When the solute Cd on the (111) surface of Ni in Fm-3m (unreconstructed, with the A step (close-packed, with a square microfacet), on the vicinal (557) surface with terraces 12.0 Å wide, one Cd per 7.3 Å of step, with Cd in place of a top-layer Ni atom at the step's foot) is calculated with GGA-PBEsol, the height relative to the unrelaxed step edge is -1.32 Å, the Δx from the unrelaxed step edge (+x towards the lower terrace) is 1.60 Å and the shortest Cd-Ni interatomic distance is 2.45 Å.

When atomic oxygen adsorbed on the (111) surface of Cu in Fm-3m (stepped (332) slab, no reconstruction, step type: B (close-packed, triangular microfacet), terrace width: 11.7 Å, coverage: 1 O per 7.6 Å of step, site: step, Cu coordination: 1 edge + 1 terrace + 2 foot) is calculated with GGA-PBEsol, the height relative to the unrelaxed step edge is -0.73 Å, the Δx from the unrelaxed step edge (+x towards the lower terrace) is 1.62 Å and the shortest O-Cu interatomic distance is 1.90 Å.

When manganese as a solute on the (110) face of Mo in Im-3m (surface: vicinal (5 4 -1), unreconstructed, step direction: [1-11], terrace width: 11.5 Å, line density: 1 Mn per 8.1 Å of step, site: step edge, substituting Mo) is calculated with GGA-PBEsol, the height relative to the unrelaxed step edge is -0.23 Å, the Δx from the unrelaxed step edge (+x towards the lower terrace) is -0.13 Å and the shortest Mn-Mo interatomic distance is 2.48 Å.

When atomic hydrogen adsorbed on the (0001) surface of Ru in P6_3/mmc ((01-19) vicinal slab, no reconstruction, alternating A/B steps, avg. terrace width 10.5 Å, coverage: 1 H per 8.1 Å of step, site: fcc at B step (close-packed, triangular microfacet), H-Ru bonds: 2 edge + 1 terrace) is calculated with GGA-PBEsol, the height relative to the unrelaxed step edge is 1.02 Å, the Δx from the unrelaxed step edge (+x towards the lower terrace) is -0.73 Å and the shortest H-Ru interatomic distance is 1.88 Å.